Simulation summary

formula & space group & case & functional & remark & result & experimental value \\
\hline
CuThZrN3 & Pnma & no spin & DFT (r2SCAN) & - & ΔEf -1.29 eV per atom & - \\
MnInO2(BO3) & P-1 & - & r2SCAN+U & - & net magnetic moment μ 0.00 Bohr magnetons per atom & - \\
V2SnC MAX phase & P63/mmc & - & DFT-PBEsol & - & net magnetic moment μ 0.00 Bohr magnetons per atom & - \\
Cs3YBi2Se6 & C2/m & - & r2SCAN+rVV10 & - & ΔEf -1.30 eV per atom & - \\
V2Co3RhGa2 & Pn-3m & - & DFT (r2SCAN) & - & ΔEf -0.36 eV per atom & - \\
Zr2Co2In & P4/mbm & (2 0 1)-oriented surface & DFT (r2SCAN) & - & work function φ 4.00 eV & - \\
Ge3Se7 & C2221 & - & r2SCAN+rVV10 & - & ΔEf -0.26 eV per atom & - \\
MgHg2Se3 & Imm2 & - & a photovoltaic cell's simulation (drift-diffusion, with HSE06's gap and AMSET on r2SCAN's bands) & - & power conversion efficiency (PCE) under sunlight 10.5 %; FF under sunlight 65 %; Isc per watt of incident sunlight 428 mA/W; PV cell open circuit voltage under solar irradiation 0.37 V & - \\
KLiMg2Si4O10F2 & C2/m & - & r2SCAN+rVV10 & - & density ρ 2.91 g/cm^3; atomisation energy per atom 5.94 eV per atom & density 2.82 g/cm³ (taeniolite) \\
BiCrGeO5 & P21/c & - & r2SCAN+U+rVV10 & - & volume per atom 11.6 A^3/atom & - \\
Cr3MnB8 & R-3m & - & DFT (r2SCAN) & - & density ρ 5.27 g/cm^3; formation energy ΔEcp relative to the most competing phases 49 meV/atom; atomisation energy per atom 5.58 eV per atom; N(EF) 0.27 per eV per atom & - \\
Fe2AlB2 & Pbam & (041) surface & DFT (r2SCAN) & - & work function φ 4.77 eV & - \\
Ag5TiS4 & P-1 & - & r2SCAN+rVV10 & the magnetic order is undecided & maximum on-site magnetic moment 0.42 μB; magnetization 0.00 T; energy by which FM order is favored over the best competing order 0.0 meV per magnetic atom & - \\
Ca2Sn & Pnma & - & DFT (r2SCAN) & - & shear modulus G 19 GPa; elastic modulus (E) 49 GPa & - \\
MoB2O6 & P1 & compare: mixture & RPBE & - & DFT-RPBE band gap energy Eg 3.01 eV & - \\
NaHgAs & P-62m & - & r2SCAN+rVV10 & - & volume per atom 22.2 A^3/atom & - \\
Ir2FeGa & Cmcm & - & DFT (r2SCAN) & - & bulk elastic modulus 253 GPa & - \\
Cu2Zr2O5 & P-1 & - & DFT (r2SCAN) & - & density ρ 6.20 g/cm^3; formation energy ΔEcp relative to the most competing phases 72 meV/atom; N(EF) 0.07 per eV per atom & - \\
Li3AlSiO4(CO3) & P21/m & - & hybrid DFT (HSE06) & - & calculated minimum vertical gap between the valence and conduction bands 7.43 eV; density ρ 2.67 g/cm^3; formation energy ΔEcp relative to the most competing phases 59 meV/atom & - \\
Fe2Co2B & Pmma & - & DFT (r2SCAN) & - & ΔEf -0.12 eV per atom & - \\
Mn2Sc2S5 & C2/m & - & r2SCAN+rVV10 & - & ΔEf -1.68 eV per atom & - \\
silicon disulfide (SiS2) & P21/c & (1 0 0)-oriented surface & r2SCAN+rVV10 & - & E_surf 0.12 J/m2 & - \\
FeHf2ZrN5 & Cmc21 & - & DFT (r2SCAN) & - & density ρ 8.69 g/cm^3; formation energy ΔEcp relative to the most competing phases 37 meV/atom; atomisation energy per atom 6.66 eV per atom & - \\
Ca4AgO5 & I4/m & - & DFT (r2SCAN) & - & volume per atom 13.5 A^3/atom & - \\